Computed values

crystal  symmetry  system  functional  remark  result
diamond cubic silicon  Fd-3m, no. 227  Cu_Si center, charge -1, no free-carrier scattering, 1e20 defects/cm³  HSE06 (partly with r2SCAN force constants) + T-matrix and Boltzmann transport  the same calculation in r2SCAN missed its lab check on dopants that give free carriers; rough, as its electronic state depends on the k-points; the force constants are rough  ⟨τph-def⁻¹⟩ at 1 THz (mass difference only) 0.044 ns⁻¹; ⟨τph-def⁻¹⟩ at 1.5 THz (mass difference only) 0.26 ns⁻¹; ⟨τph-def⁻¹⟩ at 2 THz (mass difference only) 1.1 ns⁻¹; ⟨τph-def⁻¹⟩ at 3 THz (mass difference only) 17 ns⁻¹; ⟨τph-def⁻¹⟩ at 4 THz (mass difference only) 62 ns⁻¹; ⟨τph-def⁻¹⟩ at 6 THz (mass difference only) 31 ns⁻¹
gas-phase reaction GeH3Me → GeH2Me + H  -  -  ωB97M(2)//PBE0-D3(BJ)  -  bond dissociation enthalpy at 298 K 357.5 kJ mol⁻¹
gaseous BMe2(NMe3)⁺  -  singlet, cation of: dimethyl(trimethylamine)boron  ωB97X-D3(BJ)  -  center-to-ligand B-C separation 1.551 Å; B–N interatomic distance 1.576 Å; C–B–C angle 124 deg; θ(C–B–N) 118 deg
β-Si3N4(0001) with 6.0 NH2 and 6.0 NH per nm²  -  reaction N-H* + SiH2Cl2 → N-SiHCl2* + H2 (first ligand exchange), 1.50 nm² cell  transition-state theory on HSE06-D3(BJ)//r2SCAN+rVV10  r2SCAN+rVV10 missed its lab check on barriers; other bonds change too  base-10 logarithm of the forward reaction rate (s⁻¹ per vacant site) for the gaseous reactant at 1 Torr and 100 °C -6.1; base-10 logarithm of the forward reaction rate (s⁻¹ per vacant site) for the gaseous reactant at 1 Torr and 200 °C -4.7; base-10 logarithm of the forward reaction rate (s⁻¹ per vacant site) for the gaseous reactant at 1 Torr and 300 °C -3.8; base-10 logarithm of the forward reaction rate (s⁻¹ per vacant site) for the gaseous reactant at 1 Torr and 400 °C -3.2; log10(kf/s⁻¹) at 100 °C starting from the adsorbed pre-reaction complex -2.6; log10(kf/s⁻¹) at 200 °C starting from the adsorbed pre-reaction complex 0.5
amorphous InGaZnO4  -  O atom (bonded to 2 In, 1 Ga and 1 Zn; 3.08 Å from the defect) at an O vacancy (charge +2; the missing O was bonded to 1 Ga and 3 Zn; nearest metals Zn at 2.1 Å, Zn at 2.6 Å, Zn at 2.7 Å, Ga at 2.9 Å and In at 3.5 Å)  LAK on r2SCAN geometries  such values missed their lab check; a learned potential made the glass  ¹⁷O quadrupole coupling constant (C_Q) -2.79 MHz
gas-phase reaction Cu(hfac)2 → Cu(hfac)(CF3) + CF3C(O)CHCO  -  hfac: hexafluoroacetylacetonate  ωB97M(2)//PBE0-D3(BJ)  the same calculation in ωB97M-V missed its lab check on main-group barriers; a bond opens before this saddle, over an unknown barrier  Eyring activation enthalpy at 298 K (single step) 244.2 kJ mol⁻¹
isolated neutral K–As atom pair  -  lowest electronic state found, head-on collision, by centre-of-mass energy  scalar-relativistic ωB97M-V  not checked against measurements  minimum approach distance at an energy of 1000 eV 0.527 Å; minimum approach distance at an energy of 3000 eV 0.3558 Å
MoCoB  Pnma, no. 62  r2SCAN structure, axes b < a < c  PBEsol  -  ballistic-limit conductance per cross-sectional area, current crossing the (001) plane 0.187 ×10¹⁵ S/m²; ballistic-limit conductance per cross-sectional area, current crossing the (100) plane 0.208 ×10¹⁵ S/m²; ballistic-limit conductance per cross-sectional area, current crossing the (010) plane 0.260 ×10¹⁵ S/m²; ballistic-limit conductance per cross-sectional area, current crossing the (110) plane 0.247 ×10¹⁵ S/m²; ballistic-limit conductance per cross-sectional area, current crossing the (101) plane 0.201 ×10¹⁵ S/m²; ballistic-limit conductance per cross-sectional area, current crossing the (011) plane 0.255 ×10¹⁵ S/m²
rhombohedral yttrium oxyfluoride  R-3m, no. 166  C_i center  r²SCAN  the spin is unsure; a lower state may be missing  unpaired electron number in the q = +4 state 0.0; unpaired electron number in the q = +2 state 0.0; unpaired electron number in the q = +1 state 1; unpaired electron number in the q = 0 state 0.0; local magnetic moment on the C atom in charge state +1, within its PAW sphere 0.35 Bohr magnetons
gas-phase dissociation CrCp2 → CrCp + Cp  -  -  B2GP-PLYP-D3(BJ)//ωB97X-D3(BJ)  not checked against measurements  BDE at 0 K 3.95 eV
AlN(0001) fully covered by NH2 and NH3 in a 3:1 ratio, one per top Al site  -  reaction Ru(chd)(CO)3 → Ru(chd)(CO)2* + CO (Ru(chd)(CO)3 = tricarbonyl(1,3-cyclohexadiene)ruthenium), 1.00 nm² cell, gas at 10 Pa  transition-state theory on HSE06-D3(BJ)//r2SCAN+rVV10  r2SCAN+rVV10 missed its lab check on sticking probabilities; the polar slab has an unscreened field  log₁₀ of the net reaction rate per surface site (s⁻¹) at 150 °C, side reactions ignored -16.9; log₁₀ of the net reaction rate per surface site (s⁻¹) at 250 °C, side reactions ignored -13.7; log₁₀ of the net reaction rate per surface site (s⁻¹) at 350 °C, side reactions ignored -11.5; log₁₀ of the net reaction rate per surface site (s⁻¹) at 450 °C, side reactions ignored -9.9
aqueous cleavage of the Si-Si bond of Si(AsH2)(SiH3)(OH)-SiH3 (a cluster model of silicon with arsenic) by F⁻  -  3 further explicit waters, etchant at 1 mol/L, associative path  ωB97M-V/SMD//B3LYP-D4  this method missed its lab check; the change with temperature is unreliable  Gibbs energy of activation at 80 °C taken as the largest increase from the reactants or any preceding minimum 77.0 kJ mol⁻¹; log10 of the per-bond transition state theory rate in s⁻¹ at 80 °C in 1 M etchant 1.5